Simulation summary

crystal & space group & system & functional & result \\
\hline
NbNiSn & F$\bar{4}$3m & - & r2SCAN & bulk modulus 156 GPa \\
GeTa$_{10}$Mo$_6$Se$_{31}$ & R3m & - & r2SCAN+rVV10 & volume 21.7 Å³ per atom \\
Rb$_2$GdYO$_4$ & P2/m & - & r2SCAN+U, at the ground state's structure & estimated depth of Ce³⁺'s 5d level below the conduction band 0.06 eV \\
InAlS$_3$ & P6$_1$ & (10$\bar{1}$0) facet & r2SCAN & surface energy 0.46 J/m² \\
Y$_2$Al$_{25}$N$_{27}$ & I$\bar{4}$m2 & - & HSE06 & calculated band gap 2.09 eV \\
BaTiN2 & Pbca & - & HSE06 & calculated least direct gap 2.58 eV; calculated band gap with spin-orbit coupling 2.58 eV \\
Hf2SnO6 & Pbcn & - & HSE06 & calculated band gap 5.70 eV \\
Y$_2$Te$_5$O$_{13}$ & P$\bar{1}$ & - & r2SCAN+rVV10 & volume 15.1 Å³ per atom \\
AgHgCdInSe$_4$ & I$\bar{4}$ & neutral Ag vacancy & r2SCAN+rVV10 & change of the net moment by a vacancy 0.00 μB \\
RbGa$_3$O$_5$ & Pmma & - & r2SCAN & bulk modulus 147 GPa \\
ordered W$_{0.5}$Mo$_{0.5}$O$_3$ & P3 & - & r2SCAN & bulk modulus 47 GPa \\
ZnAlSbTe & Pmn2$_1$ & - & r2SCAN & bulk modulus 52 GPa \\
Sc$_2$CS & R$\bar{3}$m & - & r2SCAN & magnetic moment 0.00 μB per atom \\
PbHgS2 & R-3m & - & r2SCAN+rVV10 & calculated band gap 0.25 eV \\
potassium dimolybdate & P$\bar{1}$ & - & r2SCAN & shear modulus 16 GPa; Young's modulus 40 GPa \\
Pt$_2$RhO$_6$ & P4$_2$/mnm & (113) facet & r2SCAN & surface energy 2.18 J/m² \\